Within r²SCAN, In4PAs2Sb (P-42m) is found to have a cell length a of 6.175 Å and a c of 6.165 Å.
Within HSE06, MgPb4Se5 (C2/m, no. 12) is found to have a cell length a of 14.20 Å, a cell length b of 4.261 Å, a c of 10.51 Å, a D_calc of 7.502 g/cc, an average nearest-neighbor distance of 2.901 Å and an angle β between the conventional lattice vectors a and c of 119.7 deg.